Simulation summary

TiSi₃O₈ (space group #156), uniaxial strain ∥ [11̄00]: +2.4% / DFT-PBEsol / strain energy Es 3.499 meV per atom / uniaxial stress (tension positive) 2.630 GPa
β-NaFeO2-type zinc germanium nitride, -0.5% biaxial strain parallel to (100) / PET-OMat-S (machine-learned potential) / strain energy Es 0.636 meV per atom / avg. in-plane stress (+ = tension) -1.708 GPa
CdHgS₂ (space group #115), -2.25% biaxial strain parallel to (001) / DFT-PBEsol / strain energy Es 3.853 meV per atom / avg. in-plane stress (+ = tension) -1.068 GPa
alpha-germanium telluride (space group #160), -2.4% biaxial strain parallel to (101̄0) / DFT-PBE / strain energy Es 6.423 meV per atom / avg. in-plane stress (+ = tension) -0.075 GPa
kesterite Cu₂ZnGeTe₄, +0.8% biaxial strain parallel to (001) / DFT (LDA) / strain energy Es 0.757 meV per atom / avg. in-plane stress (+ = tension) 0.584 GPa
CsRbCu₂Hf₂N₄ (space group #121), +1.5% biaxial strain parallel to (001) / DFT-PBE / strain energy Es 5.491 meV per atom / avg. in-plane stress (+ = tension) 3.033 GPa
strontium magnesium molybdate (Sr₂MgMoO₆) (space group #87), uniaxial strain ∥ [100]: +2.4% / DFT-PBEsol / strain energy Es 4.198 meV per atom / uniaxial stress (tension positive) 4.535 GPa
TaNb₃P₄ (space group #5), ε = +2% along [100], all other strain components zero / DFT (LDA) / strain energy Es 8.831 meV per atom / uniaxial stress (tension positive) 8.911 GPa
BaAl₂Si₂ (space group #62), -0.75% biaxial strain parallel to (001) / PET-OMAD-S (machine-learned potential) / strain energy Es 0.852 meV per atom / avg. in-plane stress (+ = tension) -0.806 GPa
GeBiSb₃Te₇ (space group #156), -1.2% biaxial strain parallel to (0001) / rev-vdW-DF2 / strain energy Es 1.959 meV per atom / avg. in-plane stress (+ = tension) -0.838 GPa
Ba₂ZrTiO₆ (space group #123), (110) plane strained biaxially by +2%, remaining dimensions unchanged / PET-MAD-S 1.6 (machine-learned potential) / strain energy Es 12.70 meV per atom / avg. in-plane stress (+ = tension) 7.021 GPa
cubic barium zirconate, (110) plane strained biaxially by +2.4%, remaining dimensions unchanged / DFT-PBE / strain energy Es 17.91 meV per atom / avg. in-plane stress (+ = tension) 7.628 GPa
LaCu₃Pt₂ (space group #191), uniaxial strain ∥ [11̄00]: -1.6% / PET-OMat-S (machine-learned potential) / strain energy Es 1.584 meV per atom / uniaxial stress (tension positive) -1.885 GPa
ZrNbN₂ (space group #141), +3% biaxial strain parallel to (001) / DFT (LDA) (remark: doubtful) / strain energy Es 41.03 meV per atom
MgZnO₂ (space group #164), ε = +2.4% along [112̄0], all other strain components zero / PET-MAD-S 1.6 (machine-learned potential) / strain energy Es 5.163 meV per atom / uniaxial stress (tension positive) 7.034 GPa
TiMo3N4 (space group P-6m2), -0.75% biaxial strain in the (0001) plane / PET-OMat-S (machine-learned potential) / strain energy Es 2.344 meV per atom / avg. in-plane stress (+ = tension) -5.106 GPa
Cd₄SSeTe₂ (space group #156), +0.75% biaxial strain parallel to (0001) / Stillinger-Weber (force field) / strain energy Es 0.992 meV per atom / avg. in-plane stress (+ = tension) 0.707 GPa
WMoO6, sheet, -1.5% biaxial strain in its plane / DFT-PBE / strain energy Es 7.248 meV per atom / avg. in-plane σ2D (tension > 0) -4.153 N/m
In₂AlGaN₄ (space group #156), uniaxial strain ∥ [112̄0]: -0.8% / GFN1-xTB (tight binding) / strain energy Es 0.300 meV per atom / uniaxial stress (tension positive) -0.807 GPa
Zn₅Ge (space group #155), +2.25% biaxial strain parallel to (0001) / PET-OMat-S (machine-learned potential) (remark: doubtful: it relaxed to a cell whose proportions differ from the given one's by over 8%) / strain energy Es 1.714 meV per atom / avg. in-plane stress (+ = tension) 0.743 GPa
zinc silicate phase II, -1.5% biaxial strain parallel to (001) / DFT (r2SCAN) / strain energy Es 2.181 meV per atom / avg. in-plane stress (+ = tension) -1.945 GPa
cesium strontium bromide (CsSrBr₃) (space group #62), uniaxial strain ∥ [010]: -0.75% / PET-OMAD-S (machine-learned potential) / strain energy Es 0.164 meV per atom / uniaxial stress (tension positive) -0.178 GPa
VW3 (space group Cmmm), +1% biaxial strain in the (001) plane, other dimensions held / PET-MAD-S 1.6 (machine-learned potential) / strain energy Es 4.834 meV per atom / avg. in-plane stress (+ = tension) 4.963 GPa
In4O4SeS (space group P-6m2), +1% biaxial strain in the (0001) plane / DFT (LDA) / strain energy Es 1.782 meV per atom / avg. in-plane stress (+ = tension) 2.042 GPa